| formula | space group | case | functional | remark | result |
|---|---|---|---|---|---|
| Si2CGe | C2 | (100) slab, 6.9 Å film | DFT-HSE06 | - | computed smallest direct gap 1.297 eV |
| WFePt2 | P4/mmm | (110) surface, 3.8 Å film | DFT-r2SCAN | - | mean distance to the nearest neighbour 2.584 Å; distance between the film's outermost nuclei 1.903 Å; shortest distance between two atoms 2.530 Å |
| Y2NBi | P4/nmm | - | DFT-HSE06 | - | computed band gap 0.00 eV |
| GaAl3BAs5 | R3m | - | MS-PBEl | doubtful: it includes the strain energy of another functional's geometry | energy of formation -0.29 eV per atom |
| ilmenite-type SnTiO3 | R-3 | - | MS2 | doubtful: it includes the strain energy of another functional's geometry | energy of formation -2.50 eV per atom |
| LaScP2 | R-3m | (10-10) slab, 11.5 Å film | DFT-HSE06 | - | density of states within about 0.2 eV of the Fermi level 0.375 states/eV per atom |
| B2 TiCo | Pm-3m | - | DFT-r2SCAN | - | density of states within about 0.4 eV of the Fermi level 0.635 states/eV per atom; spin polarisation near the Fermi level 64.28 %; largest spin moment on one atom 1.391 μB |
| HfW2Sn | P21/m | - | mBEEF | - | density of states within about 0.4 eV of the Fermi level 0.524 states/eV per atom |
| NbCuTe2 | P21/m | (001) slab, 6.9 Å film | DFT-r2SCAN | - | computed band gap 0.00 eV |
| Bi3TeS2 | P-3m1 | C-for-S substitution (CS) (6-fold site), 1 in 12 | MACE-MPA-0+D3(BJ) (machine-learned potential) | - | substitution energy 4.49 eV |
| Pt2NiAgAl6 | P3m1 | (11-20) slab, 4.2 Å film | DFT-r2SCAN | - | computed band gap 0.00 eV |
| V4AuAlB2 | Amm2 | - | vdW-DF3-opt1 | - | density of states within about 0.4 eV of the Fermi level 0.591 states/eV per atom |
| YGa2AlN4 | Pmm2 | - | DFT-HSE06 | - | lattice constant a 3.291 Å; lattice constant b 6.846 Å; lattice constant c 4.437 Å; density 5.173 g/cm³; mean distance to the nearest neighbour 1.957 Å; mean distance from Al to its 4 nearest neighbours 1.900 Å |
| MgMo4Ir5 | P4/mmm | (110) surface, 7.8 Å film | HISS | - | work function 4.75 eV |
| Rb2CrH5 | P4/mmm | neutral Cr vacancy (VCr), 32-atom cell | TM | not the ground state | computed widest gap near the Fermi level 1.397 eV; computed gap between filled and empty levels 0.000 eV |
| Sc2FeAl4Ge2 | I4/mmm | (101) slab, 7.8 Å film | r2SCAN+rVV10 | - | density of states within about 0.2 eV of the Fermi level 0.551 states/eV per atom |